DFT results

| Crystal | System | Method | Remark | Initial-state O 1s binding-energy shift (relative to its element's mean in the defect-free film) [eV] | Initial-state O 1s binding-energy shift (relative to the same atom without the defect) [eV] |
|---|---|---|---|---|---|
| amorphous form of InGaZnO₄ | O atom (bonded to 1 In and 2 Ga; 3.80 Å from the defect) at an O vacancy (charge 0; the missing O was bonded to 3 In and 1 Ga; nearest metals In at 1.7 Å, In at 2.2 Å, Ga at 2.2 Å, In at 2.3 Å and Ga at 3.5 Å) | DFT (r2SCAN) | not checked against measurements; a learned potential made the glass; it may ionize in a larger cell; with the core hole its sign may differ | 0.18 | -0.06 |